Calculated properties

[rev-vdW-DF2] amorphous SiO2 with 4.1 OH/nm², band of the Hf-N stretch of N bonded to two C and Hf (mixed with the skeletal bend at N bonded to two C and Hf; N-C stretch of CH2 bonded to C and N; the lower in wavenumber of 2 such; 2 modes per cell) at the reacting site before the step O-H* + O-Hf(NEtMe)3* → (O)2Hf(NEtMe)2* + HNEtMe (earlier: Hf(NEtMe)4 binds at O-H and loses NEtMe as HNEtMe), 1.5 nm² cell (remark: not checked against measurements; one small patch, and a learned potential made the glass): per-cell infrared absorption intensity for light polarized normal to the surface = 2.5 km/mol
[r2SCAN+rVV10] bare Ru(0001), band of the antisymmetric Ru-N stretch of NH2 bonded to two Ru (one mode per cell) at the reacting site before the step NH2* → NH* + H* (earlier: NH2 is adsorbed alone), 1.0 nm² cell (remark: not checked against measurements): per-cell infrared absorption intensity for light polarized normal to the surface = 0.0 km/mol
[r2SCAN+rVV10] β-Si3N4(0001) with 6.0 OH and 6.0 NH per nm², band of the N-H stretch of weakly hydrogen-bonded NH bonded to two Si (one mode per cell) at the reacting site after the step O-H* + SiMe3(NMe2) → O-SiMe3* + HNMe2, 1.5 nm² cell (remark: not checked against measurements; the product may have lower forms): per-cell infrared absorption intensity for light polarized normal to the surface = 26 km/mol
[GGA-PBEsol] Si(100)-(2×1) with coadsorbed NH2 and H (one pair per dimer, all NH2 along one edge of the dimer row), band of the Mo-Cl stretch of Cl bonded to Mo (mixed with the wag of NH2 bonded to Si; motion of the slab's own bonds; 2 modes per cell) at the reacting site after the step N-H* + MoO2Cl2 → N-MoO2Cl* + HCl, 1.2 nm² cell (remark: not checked against measurements; the product may have lower forms; rough, from few k-points): IIR per cell (in-plane, x + y) = 670 km/mol
[GGA-PBEsol] p(2×2)-O on Ir(111) at a quarter monolayer in fcc hollows, band of the bend of CH bonded to two C, Ir and Pt (mixed with the C-C stretch of CH bonded to two C and Pt; C-C stretch of CH2 bonded to C and Ir; the highest in wavenumber of 4 such; one mode per cell) at the reacting site after the step Pt(MeCp)Me3 → C9H15Pt* + H* (Pt(MeCp)Me3 dissociates at a C-H bond of the ring's methyl), 1.0 nm² cell (remark: not checked against measurements; the product may have lower forms): per-cell infrared absorption intensity for light polarized normal to the surface = 1.6 km/mol
[GGA-PBEsol] AlN(10-10), with one NH2 on each top Al and one H on each top N, band of the rock of CH3 bonded to N (the 2nd highest in wavenumber of 3 such; 3 modes per cell) at the reacting site after the step N-H* + Hf(NMe2)4 → N-Hf(NMe2)3* + HNMe2, 0.9 nm² cell (remark: not checked against measurements; the product may have lower forms): per-cell infrared absorption intensity for light polarized normal to the surface = 6.8 km/mol
[rev-vdW-DF2] clean Cu(111), band of the bend of NH bonded to C and two Cu (the highest in wavenumber of 4 such; one mode per cell) at the reacting site after the step aniline → NHPh* + H* (aniline dissociates at a bond to H), 0.9 nm² cell (remark: not checked against measurements; the product may have lower forms): per-cell infrared absorption intensity for light polarized normal to the surface = 7.9 km/mol
[rev-vdW-DF2] otherwise clean Si0.75Ge0.25(001)-2×1, band of the bend of SiH bonded to three Si (mixed with the bend of SiH bonded to Ge and two Si; 2 modes per cell) at the reacting site before the step H* + H* → H2(g) (at the two atoms of one dimer (Si-H and Si-H)), 2.4 nm² cell (remark: not checked against measurements): per-cell infrared absorption intensity for light polarized normal to the surface = 0.0 km/mol
[GGA-PBEsol] hydroxylated (001)-oriented monoclinic HfO2 surface with 7.6 × 10¹⁴ bridging OH/cm², band of the antisymmetric Hf-O stretch of OH bonded to three Hf (mixed with the antisymmetric Hf-O stretch of OH bonded to two Hf; one mode per cell) at the reacting site after the step O-H* + HfCl4 → O-HfCl3* + HCl, 1.1 nm² cell (remark: not checked against measurements; the product may have lower forms; less sure, as it couples to atoms that were held): per-cell infrared absorption intensity for light polarized normal to the surface = 14 km/mol
[r2SCAN+rVV10] hydroxylated (0001) surface of α-Al2O3 at a bridging OH coverage of 15.3 nm⁻², band of the Al-O stretch of OH bonded to two Al (one mode per cell) at the reacting site after the step O-H* + RuCp2 → O-Ru(C5H5)* + CpH, 1.4 nm² cell (remark: not checked against measurements; the product may have lower forms; less sure, as it couples to atoms that were held): per-cell infrared absorption intensity for light polarized normal to the surface = 1.0 km/mol
[GGA-PBEsol] amorphous InGaZnO4 with 6.9 OH per nm², band of the Ga-O stretch of O bonded to Ga, In and Sn (mixed with the Sn-O stretch of O bonded to Ga, In and Sn; one mode per cell) at the reacting site before the step O-SnMe3* + H2O → O-SnMe2(OH)* + CH4 (earlier: SnMe4 binds at O-H and loses Me as CH4), 1.2 nm² cell (remark: not checked against measurements; one small patch, and a learned potential made the glass; rough, from few k-points): IIR per cell (in-plane, x + y) = 28 km/mol
[GGA-PBEsol] 2×1 reconstruction of clean Si0.25Ge0.75(001), band of the scissor of AsH2 bonded to Si (one mode per cell) at the reacting site after the step AsH3(g) → AsH2* + H* (at the two atoms of one dimer (bare Si and bare Si)), 2.5 nm² cell (remark: not checked against measurements; the product may have lower forms): per-cell infrared absorption intensity for light polarized normal to the surface = 0.5 km/mol